DFT results

With DFT (r2SCAN), we obtain for the (0001) surface plane of trigonal BaZr5P6 (P-3m1) (different surface termination) a surface energy of 1.41 J m-2.